| formula | case | method | remark | result |
|---|---|---|---|---|
| a-GaZnO (Ga:Zn = 5:1) | Ga atom (bonded to 4 O; 2.46 Å from the defect) at interstitial H (charge +1; as a hydroxyl; nearest metals Ga at 2.5 Å, Ga at 2.5 Å, Ga at 2.8 Å, Zn at 3.1 Å and Zn at 3.3 Å) | r2SCAN | not checked against measurements; a learned potential made the glass; without the cell's charged background, about 0.2 eV higher per unit of positive charge; with the core hole its sign may differ | Ga 1s binding energy shift in the initial-state approximation, relative to the Ga mean in the pristine film 0.19 eV; initial-state ΔBE(Ga 1s) vs. the same atom without the defect 0.50 eV |
| amorphous In-Ga-Zn oxide (In:Ga:Zn = 1:4:1) | Ga atom (neighbours O at 1.83, 1.83, 1.85 and 1.89 Å; nearest metal Zn at 2.96 Å), defect-free, quenched sample 4 | r2SCAN | not checked against measurements; a learned potential made the glass | Ga 1s binding energy shift in the initial-state approximation, relative to the Ga mean in the pristine film -0.34 eV |